{"compound": "amorphous InGaZnO4 (a-InGaZnO4)", "system": "Zn atom (neighbours O at 1.91, 1.94 and 1.98 Å; H at 1.71 Å; nearest metal Zn at 2.87 Å; 1.71 Å from the defect) at interstitial H (charge -1; as H on metal; nearest metals Zn at 1.7 Å, In at 1.9 Å, Zn at 2.7 Å, In at 2.9 Å and Ga at 3.3 Å)", "method": "r2SCAN ΔSCF", "remark": "not checked against measurements; a learned potential made the glass; usually not the lowest form at this charge; includes a lasting rearrangement of the glass; without the cell's charged background, about 0.2 eV higher per unit of positive charge", "Zn 2p binding energy relative to the average for zinc in the defect-free film [eV]": 0.15}